At the DFT-r2SCAN level, ScNiRu (Imma) shows a smallest nickel–nickel separation d_min of 2.45 Å, a smallest ruthenium–ruthenium separation d_min of 2.48 Å and a Sc–Ru nearest-neighbor distance of 2.90 Å.